Formula	Space group	System	Theory	Remark	Result	experiment
gold bismuth selenide (Au3BiSe4)	C2/m	-	PET-OMAD-S (machine-learned potential)	-	lowest optical phonon at the zone centre (negative if imaginary) -89.30 cm⁻¹	-
ordered In0.5Al0.5P0.5As0.5	Pmm2	-1.5% strain applied along the [001] axis	HSE06@PBE	-	calculated band gap 1.85 eV	-
ordered Mg0.4Cd0.6S0.6Se0.4	Imm2	under uniaxial strain of +1% in the [001] direction, other dimensions fixed	GGA-PBEsol	-	hole mass (harmonic mean over directions) 0.427 m_e; energy relative to the unstrained cell 0.351 meV/atom; uniaxial stress, positive in tension 0.640 GPa	-
PbZn2SnS4	Pmmm	-	GGA-PBEsol	-	calculated band gap 0.00 eV	-
TiCo2Al intermetallic	P4/mmm	-	GGA-PBEsol	-	net magnetic moment 0.11 μB/atom	TiCo2Al (L2_1, Fm-3m): saturation moment per atom = 0.175 μB
MnPd9Au2	P4/mmm	-	revTPSS	-	net magnetic moment 0.46 μB/atom	-
CrNi6Sn intermetallic	P4/mmm	-	MS0	-	density of states within about 0.2 eV of the Fermi level 0.755 states/eV per atom; spin polarisation near the Fermi level 7.18 %; largest spin moment on one atom 2.439 μB	-
In3Ga3P5As	P3m1	+2% strain applied along the [1-100] axis	GGA-PBEsol	-	volume 23.4 Å³/atom	-
MgPbSSe	P-6m2	biaxial ε∥ = +1.6%, (0001) plane	PET-MAD-S 1.6+D3(BJ) (machine-learned potential)	-	volume 23.7 Å³/atom	-
lead magnesium selenide (PbMgSe2)	Amm2	-	DFT-LDA	-	calculated smallest direct gap 0.863 eV	-
LaLuNi4Ga2	P-6m2	-	WC	-	formation energy -0.54 eV/atom	-
VCo5Al2 intermetallic	R-3m	-	GGA-PBEsol	doubtful	density of states within about 0.2 eV of the Fermi level 0.901 states/eV per atom; spin polarisation near the Fermi level -32.77 %	-